Simulation summary

[r²SCAN] amorphous InGaZnO4 (cooled at 3 K/ps), In atom (neighbours O at 2.05, 2.11, 2.13, 2.17, 2.42 and 2.43 Å; nearest metal Ga at 3.10 Å; 5.82 Å from the defect) at an O vacancy holding one H (charge 0; as H on metal; the missing O was bonded to 2 In, 1 Ga and 1 Zn; nearest metals Zn at 1.9 Å, Ga at 1.9 Å, In at 2.0 Å, In at 2.4 Å and Zn at 3.2 Å) (remark: not checked against measurements; a learned potential made the glass; it may ionize in a larger cell; this method's Ga and In couplings were 30 to 70% too small in two measured radicals; the isotropic part lacks core polarization; this form is never the stable one in HSE06): a_iso(¹¹⁵In) = 77.5 MHz, weakest principal hyperfine coupling to the indium-115 nucleus = 74.0 MHz, principal value of A(¹¹⁵In) with the second-largest magnitude = 74.6 MHz, ¹¹⁵In A-tensor principal value (largest by absolute value) = 83.9 MHz